{"formula": "SnGeSTe", "sg": "Pm", "case": "-3% uniaxial strain along [010]", "xc": "r2SCAN+rVV10", "longest distance from Te to its first shell of neighbours [Å]": 2.897, "mean transverse strain [%]": 1.306}
{"formula": "Hf2Se4Te2Zr", "sg": "Cm", "case": "at 8 GPa", "xc": "r2SCAN+D3(BJ)", "longest distance from Te to its first shell of neighbours [Å]": 2.831, "change in volume [%]": -15.14}
{"formula": "HfSTe5Zr2", "sg": "Cm", "case": "biaxial ε∥ = +1%, (001) plane", "xc": "r2SCAN+D3(BJ)", "longest distance from Te to its first shell of neighbours [Å]": 2.931, "strain normal to the (001) plane [%]": -0.723}
{"formula": "AgTeS2", "sg": "Pmn21", "case": "at 3 GPa", "xc": "DFT (r2SCAN)", "longest distance from Te to its first shell of neighbours [Å]": 2.374, "change in volume [%]": -8.498}
{"formula": "ordered Bi2S1.5Te1.5", "sg": "Cm", "case": "biaxial ε∥ = +3%, (0001) plane", "xc": "r2SCAN+D3(BJ)", "longest distance from Te to its first shell of neighbours [Å]": 3.048, "strain normal to the (0001) plane [%]": -3.399}
{"formula": "Hg2MgPb3Te6", "sg": "Cmmm", "case": "at 2 GPa", "xc": "DFT (r2SCAN)", "longest distance from Te to its first shell of neighbours [Å]": 3.207, "change in volume [%]": -4.061}
{"formula": "Sn4Ge2Se3Te3", "sg": "P2/m", "case": "at 1 GPa", "xc": "DFT (r2SCAN)", "longest distance from Te to its first shell of neighbours [Å]": 3.151, "change in volume [%]": -1.891}
{"formula": "SbSe4Te", "sg": "C2/c", "case": "biaxial ε∥ = +1.5%, (001) plane", "xc": "r2SCAN+D3(BJ)", "longest distance from Te to its first shell of neighbours [Å]": 2.836, "strain normal to the (001) plane [%]": -1.512}